| compound | symmetry | theory | remark | CBM effective mass [m_0] |
|---|---|---|---|---|
| monoclinic CaCu₂Se₃SiTe | Cm, no. 8 | r2SCAN meta-GGA | - | 0.21 |
| monoclinic Ba₂CaSSe₃Sr | Pm, no. 6 | r²SCAN-L | doubtful | 0.45 |